Calculated properties

Compound & Space group & System & Theory & Remark & Result \\
\hline
rhombohedral Lu6MoO12 & No. 148 & -2% [0001] uniaxial strain & r2SCAN meta-GGA & doubtful & average electron effective mass 4.32 m0 \\
NiAs-type barium oxide & - & under biaxial strain of -0.8% in the (11-20) plane & CHGNet 0.3.0+D3(BJ) (machine-learned potential) & - & cell volume per atom 20.9 Å^3/atom \\
NaCl-type lutetium bismuthide & - & -1.5% axial strain along [001] at fixed cross-section & rev-vdW-DF2 & doubtful: the pseudopotential, basis or grid may have caused an error & softest optical mode frequency at q = 0 (negative if unstable) 116.5 cm-1 \\
cubic Zr3As4 & No. 220 & - & PET-OMat-S (machine-learned potential) & - & G_H 46.78 GPa; isotropic Young's modulus in the Voigt–Reuss–Hill (VRH) scheme 123.1 GPa; elastic stiffness c11 178.4 GPa; elastic stiffness c12 77.51 GPa; elastic stiffness c44 44.47 GPa; ν_H 0.316 \\
tetragonal MgY2GaO & No. 123 & - & DFT (PBEsol) & - & elastic stiffness c33 116.9 GPa; elastic stiffness c44 66.58 GPa; ν_H 0.247; longitudinal wave velocity of the polycrystalline aggregate 5.508 km/s; speed of sound (shear waves, polycrystal) 3.193 km/s; Debye temperature Θ_D from the average sound velocity 398.2 K \\
hexagonal Ta4MgC2As & No. 187 & - & HSE06 hybrid DFT & - & E_f -0.56 eV atom⁻¹ \\
orthorhombic IrRh2Fe3Co2 & No. 69 & - & MACE-MPA-0 (machine-learned potential) & - & E_f 0.01 eV atom⁻¹ \\
tetragonal tungsten bronze K3Li2Nb5O15 & No. 127 & under biaxial strain of -1.5% in the (110) plane & HSE06 hybrid DFT & - & strain along the (110) plane normal 0.865 % \\
monoclinic Ca8Te3SeH8 & No. 12 & - & HSE06 hybrid DFT & - & theoretical smallest direct gap 2.056 eV \\
tetragonal CaCoSb2 & No. 129 & at p = 4 GPa & HSE06 hybrid DFT & - & theoretical band gap 0.00 eV \\
tetragonal Pt4Fe4Ga & No. 139 & - & MACE-MPA-0 (machine-learned potential) & - & elastic stiffness c44 108.2 GPa; ν_H 0.336; longitudinal wave velocity of the polycrystalline aggregate 4.652 km/s; speed of sound (shear waves, polycrystal) 2.312 km/s; Debye temperature Θ_D from the average sound velocity 319.9 K \\
In2Al3As3Sb2 & Imm2 & +1% biaxial strain in the (001) plane & r2SCAN meta-GGA & - & cell volume per atom 27.8 Å^3/atom \\